First-principles data

1. Y₄MnRe₅Ni₂Si₈ (I4̄2m): HSE06 hybrid DFT (remark: doubtful: the cell isn't fully relaxed) total magnetic moment per atom 0.23 μB/atom
2. Mn₂Fe₄GeGa (Amm2): DFT (PBEsol) total magnetic moment per atom 1.24 μB/atom
3. Sc4ZrTaCo6 (I4/mmm): DFT-LDA total magnetic moment per atom 0.10 μB/atom
4. TiVCoAl, (110) thin film, film thickness ~8 Å: r2SCAN meta-GGA total magnetic moment per atom 0.75 μB/atom
5. CuAgB₂F₁₀ (P4): r2SCAN meta-GGA (remark: doubtful) total magnetic moment per atom 0.07 μB/atom
6. Fe2Ni7 (P-31m): HSE06 hybrid DFT (remark: doubtful: the cells may be in different spin or electronic states, so their differences needn't come from the stated change) total magnetic moment per atom 1.39 μB/atom
7. HoFe₂B₂ (I4/mmm): optB86b-vdW+U total magnetic moment per atom 1.05 μB/atom
8. BaPbFeNbO6 (F-43m): r2SCAN meta-GGA total magnetic moment per atom 0.50 μB/atom
9. Fe₂Pd₃Pt₃ (Fmmm): r2SCAN meta-GGA (remark: not the ground state) total magnetic moment per atom 1.16 μB/atom
10. Ir2MnTe6 (C2/m): HSE06 hybrid DFT total magnetic moment per atom 0.37 μB/atom
11. full-Heusler TiMn₂Al: r2SCAN meta-GGA (remark: doubtful) total magnetic moment per atom 0.83 μB/atom
12. GdCuS₂(110) surface (P2₁/c), 9.3 Å thick film: HSE06 hybrid DFT total magnetic moment per atom 1.75 μB/atom
13. Cu3CoSe4 (P-43m): r2SCAN meta-GGA total magnetic moment per atom 0.47 μB/atom
14. TaMnRuGa(110) surface (F4̄3m), 6.4 Å thick film: HSE06 hybrid DFT total magnetic moment per atom 0.78 μB/atom
15. KCoCl₃, (101̄0) thin film, approximately 12 Å thick, indexed in the ordered unit cell, with Na on the outermost K sites: HISS total magnetic moment per atom 0.60 μB/atom
16. MnPd₂In(110) surface (Fm3̄m), 4.5 Å thick film: DFT (PBEsol) total magnetic moment per atom 1.12 μB/atom